When PtAl2SrO6 (space group R-3) is calculated with GGA-PBEsol, the bulk modulus K is 120 GPa. When AlRb2F6 (space group P-3m1) (at 15 gigapascals) is calculated with GGA-PBEsol, the bulk modulus K is 102 GPa. We ran r²SCAN on MgNiAs (space group F-43m) and found that its bulk modulus K is 104 GPa. When Au2BeSiTe4 (space group I-42m) is calculated with MACE-MPA-0 (machine-learned potential), the bulk modulus K is 49 GPa. We ran BLYP on InPd2Te (space group P-6m2) and found that its bulk modulus K is 77 GPa. We ran GGA-PBEsol on Pd4CuSe (space group C2/m) and found that its bulk modulus K is 169 GPa. When Zr3Pt2NiSi3 (space group P3m1) (on the lattice of Ti3Pt2NiSi3) is calculated with GGA-PBEsol, the bulk modulus K is 269 GPa. When ordered In0.5Ga0.5Sb (space group R-3m) is calculated with SevenNet-l3i5 (machine-learned potential), the bulk modulus K is 49 GPa. We ran SG4 on Ta4Mo (space group R-3m) and found that its bulk modulus K is 222 GPa. When WO3 (space group R-3c) (using the TeO3 cell parameters) is calculated with GGA-PBEsol, the bulk modulus K is 78 GPa. When unstrained WO3 (P21/c) is measured, the bulk modulus is 27 GPa. We ran GGA-PBEsol on ReV8 (space group I4/mmm) and found that its bulk modulus K is 219 GPa. When In4BP5 (space group I-4m2) is calculated with MACE-MPA-0 (machine-learned potential), the bulk modulus K is 77 GPa. When Al5P2AsSb2 (space group P1) is calculated with PET-OMAD-S (machine-learned potential), the bulk modulus K is 65 GPa. When GaInLi2Se2Te2 (space group Aem2) is calculated with PET-OMAD-S+D3(BJ) (machine-learned potential), the bulk modulus K is 31 GPa. When ordered Ge0.2Si0.8C (space group Cm) is calculated with GFN1-xTB (tight binding), the bulk modulus K is 197 GPa. When Ga2MnSbO8 (space group Cmmm) is calculated with GGA-PBEsol, the bulk modulus K is 204 GPa.